Computed values

Calculations on the (010) surface plane of orthorhombic Nd₄Ni₄In (space group #71) with r2SCAN (remark: on (010), next to Nd and Ni) yield a dissociative adsorption barrier of gas-phase N₂ (r2SCAN) of 0.03 eV, a N₂ dissociation barrier relative to the adsorbed molecule at the r2SCAN level of 1.40 eV, an energy of the N₂ dissociation transition state with the r2SCAN functional of 0.03 eV and a r2SCAN energy of N₂ fragments coadsorbed on neighboring sites of -2.26 eV.

Calculations on triclinic Bi₂Sb₃As₃O₁₂ (space group #2) with r2SCAN yield a mean specific surface energy of the Wulff polyhedron of 0.17 J m⁻², a proportion of the equilibrium particle surface occupied by the dominant facet type of 42 % and a Wulff shape flatness of 3.1.

With r2SCAN, we obtain for tetragonal BaGeAs₂ (space group #122) an atomic volume of 28.5 A^3/atom.

With r2SCAN, we obtain for orthorhombic Ni₅Pt₃ (space group #71) a calculated density of 14.60 g/cm³, an energy above the lowest-energy combination of other phases of 6 meV/atom, an atomisation energy per atom of 5.12 eV per atom and a D(EF) of 1.00 per eV per atom.

With r2SCAN, we obtain for tetragonal ScCo₂P₂ (space group #139) a formation enthalpy of -0.98 eV per atom.

Calculations on the (001) surface plane of tetragonal MnRh₂Ga₂Al₂ (space group #99) with RPBE yield an E_ads(H) from RPBE of -0.31 eV.

Calculations on tetragonal Tl₂SrTi₂O₆ (space group #139) with PBEsol yield a total magnetic moment per atom of 0.00 μB per atom.

Calculations on TlGaSiSe4 (space group I222) with r2SCAN+rVV10 yield a mean specific surface energy of the Wulff polyhedron of 0.29 J m⁻², a proportion of the equilibrium particle surface occupied by the dominant facet type of 24 %, a Wulff shape flatness of 1.05, an elongation of the Wulff polyhedron of 2.98, a sphericity of the equilibrium crystal shape of 0.81 and a nanoparticle formation energy (size 5 nm) of -0.542 eV per atom.

Calculations on the (021) surface plane of orthorhombic Cu₂NiGe (space group #59) (slab: large) with the study of adsorption in BEEF-vdW (on RPBE's structures) yield a BEEF-vdW ensemble spread of the H* binding energy of 0.09 eV, a BEEF-vdW ensemble spread of the S* binding energy of 0.16 eV and a BEEF-vdW ensemble uncertainty in the adsorption energy difference between H and S of 0.11 eV.

With r2SCAN+rVV10, we obtain for orthorhombic Na₄CuAgSb₂ (space group #51) a total magnetic moment per atom of 0.00 μB per atom.

Calculations on CsY2AsTe2 (space group P-3m1) with r2SCAN+rVV10 yield a total magnetic moment per atom of 0.00 μB per atom.

With r2SCAN, we obtain for Fe5SiN6 (space group C2) a bulk modulus B0 of 179 GPa.

With r2SCAN+rVV10, we obtain for the (001) surface of Tl5Nb4Se8 (space group Pm) a surface energy of 0.20 J m⁻².

With r2SCAN+rVV10, we obtain for tetragonal BaAu₂O₂ (space group #141) a modulus of elasticity in shear of 20 GPa and a Young's modulus of elasticity of 56 GPa.

With r2SCAN, we obtain for hexagonal CaMg₄ZnN₄ (space group #194) a total magnetic moment per atom of 0.00 μB per atom.

Calculations on cubic In₄GeTe₄ (space group #217) with r2SCAN+rVV10 yield a formation enthalpy of -0.36 eV per atom.

With r2SCAN+rVV10, we obtain for monoclinic Ba₂CBi (space group #5) a calculated minimum direct energy gap of 1.14 eV.

Calculations on trigonal Nb₂PtSe₆ (space group #164) with r2SCAN yield a calculated density of 6.63 g/cm³, an energy above the lowest-energy combination of other phases of 23 meV/atom, an atomisation energy per atom of 4.54 eV per atom and a D(EF) of 0.29 per eV per atom.

With r2SCAN+rVV10, we obtain for the (100) surface of RbNbO3 (space group Pm-3m) (remark: perhaps lowered by a distortion) a surface energy of 0.96 J m⁻².

Calculations on CuGeAsTe (space group P-3m1) with r2SCAN+rVV10 yield a bulk modulus B0 of 45 GPa.

Calculations on trigonal RbPt₂IrSe₆ (space group #162) with r2SCAN+rVV10, for its lowest face yield a surface formation energy per unit area of 0.25 J m⁻² and an ionization potential of the surface of 2.89 eV.

With r2SCAN, we obtain for a He interstitial defect in monoclinic HfTa₂O₇ (space group #15) a He binding energy (one added atom) of -0.95 eV, a relaxation volume of one He interstitial of 7.1 Å^3 and a difference in total cell magnetic moment (with minus without one interstitial He atom) of 0.00 Bohr magnetons.

With r2SCAN, we obtain for tetragonal SrCu₉Al₄ (space group #140) a bulk modulus B0 of 112 GPa.

With r2SCAN, we obtain for the (103) surface plane of orthorhombic Mn₂Cu₂In₃ (space group #62) a workfunction of 4.02 eV.